LDA predicts that orthorhombic lanthanum scandate has a formation energy from the elements of -3.89 eV atom⁻¹. rVV10 gives cubic sodium bromate (NaBrO3) (space group #198) a vL of 4.28 km s⁻¹, a shear wave velocity of 2.42 km s⁻¹ and a Debye temperature TD of 324 K. As measured, it has a longitudinal speed of sound of 3.945 km/s (cubic, single crystal, 300 K, Hill average of single-crystal constants, adiabatic, ultrasonic pulse), a transverse speed of sound of 2.235 km/s (cubic, single crystal, 298 K, Hill average of single-crystal constants, adiabatic, ultrasonic pulse) and a Debye temperature of 217 K (from elastic constants, BrO3 counted as one unit). PBEsol gives rhombohedral YFe3 (space group #166) a cell volume per atom of 14.2 Å3/atom. optB88-vdW predicts that orthorhombic LaPt (space group #63) has a formation energy from the elements of -1.28 eV atom⁻¹. When LaPt (Cmcm) is measured, the formation enthalpy is -199 kJ/mol (298 K, high temperature calorimetry). QSGW with the vertex predicts that wurtzite-stannite Li2CdGeS4 (on the r2SCAN structure) has a calculated Eg of 4.28 eV. In the lab, it shows a band gap of 3.1 eV. BLYP gives cubic CeSn3 (space group #221) a single-crystal elastic constant C33 of 64.3 GPa, a single-crystal elastic constant C44 of 24.8 GPa and a single-crystal elastic constant C66 of 24.8 GPa. AM05 gives spinel manganese thiochromite (space group #227) a vL of 5.65 km s⁻¹, a shear wave velocity of 2.96 km s⁻¹ and a Debye temperature TD of 381 K. BEEF-vdW predicts that C14 LaOs2 has a magnetization M of 0.00 μ_B/atom.